DFT results

1. HfC [I4/mmm], V_C^0 defect, +1% biaxial (001) strain, 32-atom supercell, Hf-rich conditions: PBEsol E_f -0.66 eV
2. W3Ag [P2/m], V_W^0 defect (site 2 of 2), supercell of 24 atoms, under silver-rich conditions: PBEsol (remark: doubtful: it includes the strain energy of another functional's geometry) E_f 3.24 eV
3. Nb4CN3 [Fmm2], V_Nb^0 defect (next to 2 C and 4 N), 24-atom cell, μ_i = μ_i(pure element): PBEsol E_f 4.44 eV
4. Mg5ZnCdSe7 [Imm2], V_Se^0 defect (site 2 of 7), 28-atom cell, μ_i = μ_i(pure element): PET-MAD-S 1.6 (machine-learned potential) E_f 3.49 eV
5. ordered Sc0.8In0.2N [R-3m], V_N^0 defect (site 2 of 3), 30-atom cell, μ_i = μ_i(pure element): rev-vdW-DF2 (remark: doubtful: it includes the strain energy of another functional's geometry) E_f 2.09 eV
6. Mo2STe3 [P3m1], neutral Mo vacancy (next to 6 Te), 24-atom cell, from the pure elements: PBE (remark: doubtful: it includes the strain energy of another functional's geometry) E_f 2.87 eV
7. ordered GaSe0.25S0.75 [P3m1], V_S^0 defect (site 2 of 3), 32-atom cell, μ_i = μ_i(pure element): PBE+D3(BJ) E_f 3.19 eV
8. LiFeAs [P4/nmm], V_Li^0 defect, 24-atom cell, μ_i = μ_i(pure element): SCAN (remark: doubtful: it includes the strain energy of another functional's geometry) E_f 0.91 eV